With LAK on r²SCAN geometries, we obtain for an O atom (bonded to 2 In and 2 Zn; 2.64 Å from the defect) at an O vacancy (charge +2; the missing O was bonded to 1 In and 3 Zn; nearest metals Zn at 2.2 Å, In at 2.3 Å, Zn at 2.3 Å, Zn at 2.9 Å and Zn at 3.7 Å) in amorphous mixed oxide of indium, gallium and zinc in the atomic proportions 5:1:6 (remark: such values missed their lab check; a learned potential made the glass; includes a lasting rearrangement of the glass) an oxygen-17 quadrupolar coupling C_Q of 2.57 MHz.
With r²SCAN, we obtain for an O atom (bonded to 1 In and 2 Ga at 1.83 to 2.14 Å) in amorphous indium gallium oxide with an atomic In:Ga ratio of 1:5 (defect-free, quenched sample 4) (remark: such values missed their lab check; a learned potential made the glass) an oxygen-17 quadrupolar coupling C_Q of 3.95 MHz and a quadrupolar asymmetry parameter η$_{Q}$ of 0.68.
Calculations on an O atom (bonded to 3 In; to 4 In without the defect; 2.02 Å from the defect) at an O vacancy holding one H (charge +1; as H on metal; the missing O was bonded to 3 In; nearest metals In at 1.9 Å, In at 2.0 Å, In at 2.1 Å, Zn at 3.5 Å and In at 3.5 Å) in amorphous indium zinc oxide with an atomic In:Zn ratio of 5:1 with HSE06 on r²SCAN geometries (remark: such values missed their lab check; a learned potential made the glass) yield an oxygen-17 quadrupolar coupling C_Q of -4.03 MHz.
Calculations on an O atom (bonded to 2 In and 2 Zn; 3.27 Å from the defect) at interstitial H (charge -1; as H on metal; nearest metals Zn at 1.7 Å, In at 2.0 Å, Zn at 2.5 Å, In at 3.1 Å and In at 3.3 Å) in amorphous indium zinc oxide with an atomic In:Zn ratio of 2:1 with LAK on r²SCAN geometries (remark: such values missed their lab check; a learned potential made the glass; usually not the lowest form at this charge; includes a lasting rearrangement of the glass; the sign means little, as η is near 1) yield an oxygen-17 quadrupolar coupling C_Q of 1.40 MHz.
Calculations on an O atom (bonded to 2 Ga and 1 Zn; 3.20 Å from the defect) at an O vacancy with one H 2.1 Å away (charge -1; as H on metal; the missing O was bonded to 1 Ga and 2 Zn; the metals nearest to the vacant site are Zn at 1.4 Å, Ga at 1.6 Å, Zn at 2.8 Å, Zn at 3.4 Å and Zn at 3.6 Å) in InGaZnO$_{4}$ in the amorphous state with r²SCAN (remark: such values missed their lab check; a learned potential made the glass; metals trap two of the electrons, and in HSE06 such forms are almost never as stable as charge +1) yield an oxygen-17 quadrupolar coupling C_Q of 4.50 MHz and a quadrupolar asymmetry parameter η$_{Q}$ of 0.69.
With LAK on r²SCAN geometries, we obtain for an O atom (bonded to 2 In and 1 Ga; 2.99 Å from the defect) at interstitial H (charge -1; as H on metal; nearest metals In at 1.9 Å, In at 1.9 Å, In at 2.4 Å, In at 3.1 Å and In at 3.2 Å) in amorphous In-Ga oxide (In:Ga = 3:1) (remark: such values missed their lab check; a learned potential made the glass; usually not the lowest form at this charge) an oxygen-17 quadrupolar coupling C_Q of 5.29 MHz.
With HSE06 on r²SCAN geometries, we obtain for an O atom (bonded to 3 In; 3.40 Å from the defect) at an O vacancy (charge +2; the missing O was bonded to 3 In; nearest metals In at 2.0 Å, In at 2.1 Å, In at 2.2 Å, In at 3.4 Å and In at 3.6 Å) in amorphous In2O3 (remark: such values missed their lab check; a learned potential made the glass) an oxygen-17 quadrupolar coupling C_Q of 4.82 MHz.
With LAK on r²SCAN geometries, we obtain for an O atom (bonded to 1 In and 3 Zn; 3.24 Å from the defect) at an O vacancy holding one H (charge +1; as H on metal; the missing O was bonded to 4 Zn; nearest metals Zn at 1.9 Å, Zn at 1.9 Å, Zn at 2.4 Å, Zn at 3.1 Å and Zn at 3.2 Å) in amorphous In-Zn oxide (In:Zn = 1:2) (remark: such values missed their lab check; a learned potential made the glass) an oxygen-17 quadrupolar coupling C_Q of 3.16 MHz.
With r²SCAN, we obtain for an O atom (bonded to 1 In and 2 Ga at 1.83 to 2.24 Å) in amorphous mixed oxide of indium, gallium and zinc in the atomic proportions 2:3:1 (defect-free, quenched sample 4) (remark: such values missed their lab check; a learned potential made the glass) an oxygen-17 quadrupolar coupling C_Q of 5.02 MHz and a quadrupolar asymmetry parameter η$_{Q}$ of 0.34.
Calculations on an O atom (bonded to 1 Ga and 3 Zn; 3.00 Å from the defect) at an O vacancy holding one H (charge -1; as H on metal; the missing O was bonded to 2 Ga and 1 Zn; nearest metals Zn at 1.7 Å, Ga at 1.7 Å, Ga at 2.1 Å, Zn at 3.4 Å and Ga at 3.5 Å) in amorphous gallium zinc oxide with an atomic Ga:Zn ratio of 1:1 with LAK on r²SCAN geometries (remark: such values missed their lab check; a learned potential made the glass; metals trap two of the electrons) yield an oxygen-17 quadrupolar coupling C_Q of 2.72 MHz.
Calculations on an O atom (bonded to 1 In and 3 Zn; 3.66 Å from the defect) at an O vacancy (charge +2; the missing O was bonded to 3 In and 1 Zn; nearest metals In at 2.1 Å, In at 2.4 Å, In at 2.7 Å, Zn at 2.8 Å and Zn at 3.4 Å) in amorphous mixed oxide of indium, gallium and zinc in the atomic proportions 2:1:3 with r²SCAN (remark: such values missed their lab check; a learned potential made the glass; includes a lasting rearrangement of the glass; the sign means little, as η is near 1) yield an oxygen-17 quadrupolar coupling C_Q of 2.46 MHz and a quadrupolar asymmetry parameter η$_{Q}$ of 0.93.
Calculations on an O atom (bonded to 3 Ga; 3.09 Å from the defect) at an O vacancy with one H 2.2 Å away (charge -1; as H on metal; the missing O was bonded to 2 Ga and 1 Zn; the metals nearest to the vacant site are Ga at 1.6 Å, Ga at 1.7 Å, Zn at 2.4 Å, Ga at 3.0 Å and Ga at 3.1 Å) in amorphous gallium zinc oxide with an atomic Ga:Zn ratio of 5:1 with HSE06 on r²SCAN geometries (remark: such values missed their lab check; a learned potential made the glass; metals trap two of the electrons) yield an oxygen-17 quadrupolar coupling C_Q of 3.77 MHz.
With r²SCAN, we obtain for an O atom (neighbours Ga at 1.82 Å (which has 4 O), Ga at 1.87 Å (4 O), In at 2.24 Å (6 O); 2.72 Å from the defect) at an O vacancy holding one H (charge +1; as H on metal; the missing O was bonded to 2 Ga and 1 Zn; nearest metals Ga at 1.6 Å, Zn at 2.6 Å, Ga at 2.7 Å, Ga at 2.9 Å and Ga at 3.1 Å) in amorphous mixed oxide of indium, gallium and zinc in the atomic proportions 1:2:1 (remark: such values missed their lab check; a learned potential made the glass) an oxygen-17 quadrupolar coupling C_Q of 5.40 MHz and a quadrupolar asymmetry parameter η$_{Q}$ of 0.47.
With LAK on r²SCAN geometries, we obtain for an O atom (bonded to 3 In and 1 Ga; 2.41 Å from the defect) at an O vacancy holding two H (charge 0; as two H on metals; the missing O was bonded to 1 In and 2 Ga; nearest metals Ga at 2.0 Å, Ga at 2.1 Å, In at 2.4 Å, In at 2.9 Å and Ga at 3.6 Å) in amorphous In-Ga oxide (In:Ga = 2:1) (remark: such values missed their lab check; a learned potential made the glass) an oxygen-17 quadrupolar coupling C_Q of -2.24 MHz.
With r²SCAN, we obtain for an O atom (neighbours Zn at 1.93 Å (which has 4 O), Zn at 1.94 Å (4 O), Zn at 1.96 Å (4 O), Zn at 2.05 Å (5 O); 2.56 Å from the defect) at an O vacancy (charge 0; the missing O was bonded to 1 Ga and 3 Zn; nearest metals Ga at 1.4 Å, Zn at 1.6 Å, Zn at 2.2 Å, Zn at 2.3 Å and Zn at 3.2 Å) in amorphous Ga-Zn oxide (Ga:Zn = 1:2) (remark: such values missed their lab check; a learned potential made the glass) an oxygen-17 quadrupolar coupling C_Q of -1.49 MHz and a quadrupolar asymmetry parameter η$_{Q}$ of 0.64.
With HSE06 on r²SCAN geometries, we obtain for an O atom (bonded to 2 Ga and 1 Zn; to 3 Ga and 1 Zn without the defect; 3.08 Å from the defect) at interstitial H (charge -1; as a hydroxyl; nearest metals Ga at 2.2 Å, Ga at 2.7 Å, Ga at 2.7 Å, Ga at 2.8 Å and In at 3.0 Å) in amorphous In-Ga-Zn oxide (In:Ga:Zn = 1:4:1) (remark: such values missed their lab check; a learned potential made the glass; metals trap two of the electrons, and in HSE06 such forms are almost never as stable as charge +1; includes a lasting rearrangement of the glass) an oxygen-17 quadrupolar coupling C_Q of -3.35 MHz.
With LAK on r²SCAN geometries, we obtain for an O atom (bonded to 2 In and 2 Ga; 3.83 Å from the defect) at an O vacancy (charge 0; the missing O was bonded to 3 In and 1 Ga; nearest metals Ga at 1.8 Å, In at 2.0 Å, In at 2.0 Å, In at 2.8 Å and In at 3.6 Å) in amorphous indium gallium oxide with an atomic In:Ga ratio of 1:2 (remark: such values missed their lab check; a learned potential made the glass) an oxygen-17 quadrupolar coupling C_Q of 3.63 MHz.
Calculations on an O atom (bonded to 3 Ga; 3.52 Å from the defect) at an O vacancy holding one H (charge +1; as H on metal; the missing O was bonded to 3 Ga; nearest metals Ga at 1.7 Å, Ga at 2.1 Å, Ga at 3.0 Å, Ga at 3.0 Å and Zn at 3.1 Å) in amorphous gallium zinc oxide with an atomic Ga:Zn ratio of 2:1 with LAK on r²SCAN geometries (remark: such values missed their lab check; a learned potential made the glass) yield an oxygen-17 quadrupolar coupling C_Q of 4.93 MHz.
Calculations on an O atom (bonded to 3 In and 1 Ga; to 2 In and 1 Ga without the defect; 2.65 Å from the defect) at interstitial H (charge -1; as a hydroxyl; nearest metals Ga at 2.4 Å, In at 2.6 Å, In at 2.7 Å, In at 2.7 Å and In at 3.2 Å) in amorphous mixed oxide of indium, gallium and zinc in the atomic proportions 10:1:1 with r²SCAN (remark: such values missed their lab check; a learned potential made the glass; metals trap two of the electrons, and in HSE06 such forms are almost never as stable as charge +1; includes a lasting rearrangement of the glass) yield an oxygen-17 quadrupolar coupling C_Q of 2.98 MHz and a quadrupolar asymmetry parameter η$_{Q}$ of 0.40.
Calculations on an O atom (bonded to 2 In and 1 Zn; 3.06 Å from the defect) at interstitial H (charge +1; as a hydroxyl; nearest metals Zn at 2.4 Å, In at 2.7 Å, In at 2.7 Å, In at 2.8 Å and Zn at 2.9 Å) in amorphous mixed oxide of indium, gallium and zinc in the atomic proportions 2:1:2 with r²SCAN (remark: such values missed their lab check; a learned potential made the glass) yield an oxygen-17 quadrupolar coupling C_Q of 3.57 MHz and a quadrupolar asymmetry parameter η$_{Q}$ of 0.34.
With HSE06 on r²SCAN geometries, we obtain for an O atom (bonded to 1 Ga and 2 Zn; 3.31 Å from the defect) at an O vacancy holding one H (charge -1; as H on metal; the missing O was bonded to 4 Zn; nearest metals Zn at 1.6 Å, Zn at 1.7 Å, Zn at 1.7 Å, Zn at 2.2 Å and Zn at 3.5 Å) in amorphous gallium zinc oxide with an atomic Ga:Zn ratio of 1:5 (remark: such values missed their lab check; a learned potential made the glass; metals trap two of the electrons, and in HSE06 such forms are almost never as stable as charge +1) an oxygen-17 quadrupolar coupling C_Q of 4.04 MHz.
Calculations on an O atom (bonded to 3 In and 1 Zn; 3.87 Å from the defect) at interstitial H (charge -1; as a hydroxyl; nearest metals In at 2.5 Å, In at 2.6 Å, In at 2.6 Å, Ga at 2.7 Å and Zn at 3.0 Å) in amorphous mixed oxide of indium, gallium and zinc in the atomic proportions 5:1:3 with HSE06 on r²SCAN geometries (remark: such values missed their lab check; a learned potential made the glass; it may ionize in a larger cell; metals trap two of the electrons, and in HSE06 such forms are almost never as stable as charge +1; the sign means little, as η is near 1) yield an oxygen-17 quadrupolar coupling C_Q of 2.28 MHz.
Calculations on an O atom (bonded to 1 In, 1 Ga and 1 Zn; 3.22 Å from the defect) at an O vacancy (charge 0; the missing O was bonded to 1 In and 3 Zn; nearest metals Zn at 1.5 Å, Zn at 1.6 Å, Zn at 1.6 Å, In at 2.4 Å and Zn at 3.6 Å) in amorphous mixed oxide of indium, gallium and zinc in the atomic proportions 1:1:4 with r²SCAN (remark: such values missed their lab check; a learned potential made the glass) yield an oxygen-17 quadrupolar coupling C_Q of 3.57 MHz and a quadrupolar asymmetry parameter η$_{Q}$ of 0.23.
Calculations on an O atom (bonded to 3 Ga; 3.90 Å from the defect) at interstitial H (charge -1; as H on metal; nearest metals Ga at 1.6 Å, Ga at 1.8 Å, Ga at 3.3 Å, Ga at 3.3 Å and Ga at 3.4 Å) in amorphous Ga2O3 with HSE06 on r²SCAN geometries (remark: such values missed their lab check; a learned potential made the glass; usually not the lowest form at this charge) yield an oxygen-17 quadrupolar coupling C_Q of 6.10 MHz.